[LAK ΔSCF on r²SCAN geometries] amorphous InGaZnO4, In atom (with a share of the trapped electrons; neighbours O at 2.12, 2.14, 2.27 and 2.44 Å; nearest metal In at 2.81 Å; 1.73 Å from the defect) at an O vacancy (charge 0; the missing O was bonded to 2 In and 1 Zn; nearest metals In at 1.7 Å, In at 2.0 Å, Zn at 2.6 Å, Ga at 3.4 Å and Ga at 3.7 Å) (remark: not checked against measurements; a learned potential made the glass): In 3d BE shift vs. mean In BE of the defect-free film = -0.18 eV
[r²SCAN+rVV10] Si(100)(2×1)-Cl, one Cl atop each dimer atom, etch step (*Ge)SiCl3 + Cl(g) → *Ge• + SiCl4(g) (Cl• breaking the last Si-Ge back bond, from the Si side; once the site has reacted with 2 Cl2; Ge in place of two of the site's Si neighbours), surface unit cell of 1.18 nm² (remark: this method missed its lab check on barriers; includes the strain of a crowded layer; semilocal DFT tends to lower or remove radicals' barriers): reaction barrier with respect to the adsorbed reactant = 0.40 eV, energy barrier of the back reaction from the adsorbed products = 4.84 eV
[r²SCAN on r²SCAN+rVV10 geometries] bare Mo(110), surface Mo atom (bonded to 10 Mo, and to Cl and Hf of the adsorbate; 0.1 Å above the adsorbate-free surface's top heavy atom; one of 4 alike) beside intact adsorbed HfCl4, coverage 0.89 per nm²: Mo Bader charge (ground state) = 0.07 e, Bader charge on Mo in the core-hole state, including the charge of the hole = -0.37 e, difference between the highest and lowest initial-state Mo 3d5/2 shifts of like atoms = 0.33 eV
[harmonic transition-state theory on rev-vdW-DF2] surface reaction CH3N(C)CH2CNCH3_ads → CH3N(C)CH2CNCH2_ads + H_ads on single-crystal Co(0001) (remark: this method missed its lab check on barriers): 200 °C forward rate constant, log10(k/s⁻¹) = 3.0, 300 °C forward rate constant, log10(k/s⁻¹) = 4.7, 400 °C forward rate constant, log10(k/s⁻¹) = 5.8, log10 of the reverse reaction rate per site in s⁻¹ at unit coverages and 300 °C = 7.9
[r²SCAN+rVV10//rev-vdW-DF2] decomposition of chemisorbed or physisorbed CH3NC(CH3)NCH to surface-bound CH2NC(CH3)NCH and H on Al/Co-terminated CoAl(110) (remark: the same calculation in rev-vdW-DF2 missed its lab check; the slab's lower magnetic state isn't used): Ea from the adsorbed reactant = 0.60 eV
[ωB97M-V without VV10//ωB97X-D3(BJ)] gaseous IrCp(C4H6), name: (butadiene)(cyclopentadienyl)iridium (remark: not checked against measurements): mean static electronic polarizability volume α′ = 19.5 Å3
[harmonic transition-state theory on r²SCAN+rVV10//rev-vdW-DF2] elementary step CH3C(CH2)NC(CH3)NC(CH2)CH2* → CH2C(CH2)NC(CH3)NC(CH2)CH2* + H* on the Ni-terminated (100) surface of δ-Ni2Si (axes b < a < c) (remark: the same calculation in rev-vdW-DF2 missed its lab check on barriers): 200 °C forward rate constant, log10(k/s⁻¹) = 6.1, 300 °C forward rate constant, log10(k/s⁻¹) = 7.2, 400 °C forward rate constant, log10(k/s⁻¹) = 8.0, log10 of the reverse reaction rate per site in s⁻¹ at unit coverages and 300 °C = 8.7
[r2SCAN] alpha-titanium, V_Ti-mediated Cu_Ti diffusion, path: the lowest for long-range travel within one plane (remark: a rival form or path lies close; the same calculation in PBEsol missed its lab check): migration volume (positive if pressure raises the barrier) = 0.9 Å3, strain derivative of the migration barrier for biaxial strain in the (001) plane (tensile positive) = -75 meV/%, lowest (signed) strain coefficient of the migration energy among orientations, under uniaxial tension along [100] = -48 meV/%, maximum strain derivative of the migration barrier over orientations, uniaxial stress along [100] (tensile strain positive) = 26 meV/%
[optB88-vdW//rev-vdW-DF2] H loss from Si3H8* to give SiH3SiH2SiH2* and H* on the Si-terminated (10-11) facet of hexagonal-phase MoSi2 (remark: the same calculation in rev-vdW-DF2 missed its lab check; the saddle has no imaginary mode on a rigid slab; the saddle is mainly another motion than the bond's breaking): Ea from the adsorbed reactant = 0.33 eV, transition-state energy relative to the gas-phase reactant = -0.29 eV
[transition-state theory on rev-vdW-DF2//r²SCAN+rVV10] clean (111) facet of Cu, reaction Hf(NMe2)4 → C8H23HfN4* + H* (by C-H scission; Hf(NMe2)4 = tetrakis(dimethylamido)hafnium) at a full inhibitor layer of butylphosphonic acid (bound by BuPO3H2 → PC4H10O3* + ½ H2; 5.4 per nm²), 1.48 nm² supercell, gas pressure 10 Pa (remark: not checked against measurements; a surface atom is drawn up, over an unknown barrier; from a constrained structure, not a true saddle; the final products' energy is unknown; with estimated vibrations): log10 of the site-normalized net reaction rate in s⁻¹ at 150 °C, with competing channels neglected = -43.2, log10 of the site-normalized net reaction rate in s⁻¹ at 250 °C, with competing channels neglected = -36.0, log10 of the site-normalized net reaction rate in s⁻¹ at 350 °C, with competing channels neglected = -31.1
[r²SCAN+rVV10//rev-vdW-DF2] atomic Cl adlayer on Al-terminated Al3Ti(110), 1.4 nm² surface supercell (remark: not checked against measurements; the surface itself rearranges; at best metastable in rev-vdW-DF2; may be far too high, as forms that rebuild the surface were set aside): ΔEf per adsorbate at 8.6 nm^-2 vs. Cl2(g), mean = -2.38 eV
[HSE06 (partly with r²SCAN force constants) + T-matrix and Boltzmann transport] zinc-blende gallium arsenide (F-43m), aluminum interstitial defect, q = +1, n_def = 1 × 10²⁰ cm⁻³, no scattering by free carriers (remark: the same calculation in r2SCAN missed its lab check on dopants that give free carriers; the defect's scattering is probably a little low): phonon thermal conductivity kph at 300 K for a Casimir length of 20 nm = 5.32 W/(m K), phonon thermal conductivity kph at 300 K for a Casimir length of 100 nm = 9.75 W/(m K), phonon thermal conductivity kph at 300 K for a Casimir length of 1000 nm = 16.6 W/(m K)
[r2SCAN] corundum (alumina), carbon interstitial defect, net spin moment: 1 μB for charge +1, 0 μB for charge 0, metastable defect configuration for charge +1 (remark: one charge is never the lowest (negative U)): mass-weighted atomic displacement between the relaxed +1 and 0 charge states = 1.28 amu^½ Å, peak atomic displacement for the +1/0 charge-state pair = 0.11 Å
[PBE0-D3(BJ)] the gas-phase reaction Nb(N(CH3)2)5 → Nb(N(CH3)2)4 + N(CH3)2 (remark: not checked against measurements): molar enthalpy of reaction at 298 K = 199.0 kJ mol⁻¹, reaction entropy at 298 K and 1 bar = 216 J/(mol K)
[ωB97M-V//ωB97X-D3(BJ)] the gas-phase dissociative ionization e⁻ + TaCl4 → TaCl3⁺ + Cl + 2 e⁻ (remark: not checked against measurements): thermochemical threshold at 0 K = 11.96 eV
[r2SCAN] amorphous In2O3, In atom (bonded to 5 O; 3.22 Å from the defect) at an O vacancy holding one H (charge +1; as H on metal; the missing O was bonded to 3 In; nearest metals In at 2.0 Å, In at 2.2 Å, In at 2.5 Å, In at 3.2 Å and In at 3.7 Å) (remark: such values missed their lab check, which had only other elements; a learned potential made the glass): ¹¹⁵In nuclear quadrupole coupling constant (C_Q) = 292 MHz, EFG asymmetry parameter η = 0.42
[PBEsol] face-centered cubic iridium, gold-vacancy complex, ground-state configuration along the migration path (remark: this method missed its lab check): relaxation volume = -2.6 Å3
[LAK] Zr2SnC MAX phase (P63/mmc), r2SCAN structure: a-axis ρ₀λ figure of merit in the constant-mean-free-path approximation = 12.3 ×10⁻¹⁶ Ω m², resistivity–mean free path product for transport along c, constant-λ approximation = 23.6 ×10⁻¹⁶ Ω m², ρλ (constant λ, from direction-averaged σ) = 14.7 ×10⁻¹⁶ Ω m²
[r²SCAN (VASP)] aluminum (Fm-3m), Ru_Al at the (111) CTB (remark: this method missed its lab check; the reference site may not be converged): Δγ per 1% of sites (dilute random solution estimate) = 8.9 mJ/m²
[HSE06+rVV10 on r²SCAN+rVV10 geometries] single Mo atom on freestanding 1T-ZrS2 monolayer with one S vacancy in the top S layer, where the adatom comes to rest from above, 2D periodic sheet model with 47 atoms: highest occupied level relative to vacuum on the atom side = -5.68 eV, E_LUMO − E_vac (atom side) = -4.65 eV
[scalar-relativistic CCSD(T)] an isolated pair of neutral Lu and Au atoms, lowest electronic state found, spin-unrestricted (remark: unlike r2SCAN's): N↑ − N↓ at 0.45 Å separation = 0.00, N↑ − N↓ at 1.5 Å separation = 0.00
[r²SCAN + Boltzmann transport with a constant mean free path] L21 Ni2VGa, r2SCAN-relaxed structure (remark: not checked against measurements; the lattice has imaginary phonons at 295 K in one or more functionals): transverse orbital magnetoresistance Δρ/ρ at Bλ = 100 T nm (averaged over three axes) = 0.50 %, transverse orbital magnetoresistance Δρ/ρ at Bλ = 1000 T nm (averaged over three axes) = 30 %, orbital Δρ∥/ρ0 averaged over three axes at Bℓ = 100 T·nm = 0.19 %, orbital Δρ∥/ρ0 averaged over three axes at Bℓ = 1000 T·nm = 3.7 %
[r²SCAN with HSE06 band edges] monoclinic hafnium oxide (P2_1/c), tantalum interstitial defect, best-case growth conditions for incorporation, μ_Ta = 0 eV with the elemental standard state as zero (remark: a lower state may be missing; not checked against measurements): defect formation energy at the valence band maximum (q = +2) = -2.05 eV, defect formation energy at the valence band maximum (q = +1) = 1.95 eV, defect formation energy at the valence band maximum (q = 0) = 6.47 eV, defect formation energy at the valence band maximum (q = -1) = 11.38 eV
[TASK on r²SCAN geometries] Si (Fd-3m) with Ga on 3.12% of the Si sites (1.5×10²¹ cm⁻³), periodic array of neutral dopants, at the undoped r2SCAN lattice, no spin-orbit coupling (remark: not checked against measurements): band velocity at the Fermi surface normalized to the undoped band's (corrected for the dopant array's band folding) = 1.01, retained spectral weight (unfolded band, Fermi surface) = 81 %, Ga-derived fraction of the band at the Fermi level EF = 10 %, Fermi-surface band character from the original atom on the dopant site, before substitution = 3.1 %
[HSE06 on r²SCAN geometries] amorphous mixed oxide of indium, gallium and zinc in the atomic proportions 10:1:1, O atom (bonded to 4 In; 3.00 Å from the defect) at an O vacancy (charge 0; the missing O was bonded to 3 In; nearest metals In at 1.4 Å, In at 2.1 Å, In at 2.2 Å, In at 3.2 Å and In at 3.6 Å) (remark: such values missed their lab check; a learned potential made the glass): ¹⁷O C_Q = -1.37 MHz
[r²SCAN+rVV10] amorphous silicon oxycarbide with 9% C and no H (modelled as Si42C10O64), reaction Si-C + H2O → Si-OH + H-C of one molecule with one Si-C bond, at one 1.98 Å bond picked for a low product, with the attacked Si bonded to 3 O and 1 C, and the leaving C to 4 Si at angles of 108°, 108° and 120° to the bond (remark: not checked against measurements; the glass is a bond-switching model; other bonds change too): encounter complex energy relative to the infinitely separated molecule and glass = -0.78 eV
[HSE06 (partly with r²SCAN force constants) + T-matrix and Boltzmann transport] cubic gallium antimonide, phosphorus replacing gallium, 1 × 10²⁰ neutral defects per cubic centimeter (remark: the same calculation in r2SCAN missed its lab check; rough, as its electronic state depends on the k-points; the force constants are rough): mean phonon-defect scattering rate τ⁻¹ at a frequency of 0.5 THz = 1.3 ns⁻¹, mean phonon-defect scattering rate τ⁻¹ at a frequency of 1 THz = 73 ns⁻¹, mean phonon-defect scattering rate τ⁻¹ at a frequency of 1.5 THz = 120 ns⁻¹, mean phonon-defect scattering rate τ⁻¹ at a frequency of 2 THz = 51 ns⁻¹, mean phonon-defect scattering rate τ⁻¹ at a frequency of 3 THz = 11 ns⁻¹
[r²SCAN+rVV10] hydrogenated amorphous silicon-carbon alloy (a-SiC:H) with 42 at.% H (model composition Si40C44H60), reaction Si-CH3 + HF → Si-F + CH4 of one molecule with one Si-CH3 bond, at one 1.89 Å bond picked for a low product, with the attacked Si bonded to 4 C, and the leaving C to 3 H and 1 Si at angles of 104°, 109° and 122° to the bond, before the molecule comes (remark: the glass is a bond-switching model): partial charge of the attacked silicon from Bader analysis = 2.79 e, q_Bader(leaving C) = -0.72 e
[HSE06-D3//r²SCAN+rVV10] SiMe2Cl2 adsorbed on α-cristobalite SiO2(101) with 4.9 single silanols per nm², undissociated, 0.61 molecules/nm² (remark: the same calculation in r2SCAN+rVV10 missed its lab check): E_ads (negative for stable adsorption) = -0.64 eV
[HSE06] vacant O site with 2 neighboring Hf exchanged for 2 Y near the boundary between an amorphous HfO2 film and the underlying amorphous InGaZnO4, distance from interface 1 into the amorphous HfO2: 0.0 Å (remark: one site in one model): total spin moment in charge state -1 = 1 μB, Hirshfeld spin on the main spin-bearing atom, In, q = -1 = 0.41 μB
[r²SCAN-D4//ωB97X-D3(BJ)] gas-phase ion-pair formation e⁻ + GaCl3(NHMe2) → GaCl2(NHMe2)⁺ + Cl⁻ + e⁻ (remark: not checked against measurements): thermochemical threshold at 0 K = 7.37 eV
[r2SCAN] SiGe:In (F-43m, N_In = 2.2×10²⁰ cm⁻³, 0.926% of Si sites), neutral dopants arranged periodically in an ordered alloy, fixed undoped r2SCAN cell, without spin-orbit interaction (remark: not checked against measurements): energy shift of the top of the valence band on doping, with the cores of the host atoms lined up = 0.063 eV, spectral weight retained by the valence band edge = 92 %, projection of the VBM state onto In = 2.5 %, ΔEC on doping (host-core aligned) = 0.016 eV, band-unfolding weight of the CBM state = 99 %, CBM weight on In = 0.3 %